First-principles data

Zn diffusion along the (11-21)[1-100] symmetric tilt grain boundary in hcp Ru
functional: PBEsol
remark: the same calculation in r2SCAN missed its lab check
activation energy including any defect formation (along [1-100]): 3.43 eV
activation energy including any defect formation (along [11-2-6]): 3.43 eV
activation energy in the easiest direction minus the bulk's: -1.55 eV
activation energy in the easiest direction minus the bulk's, plus the segregation energy: -2.18 eV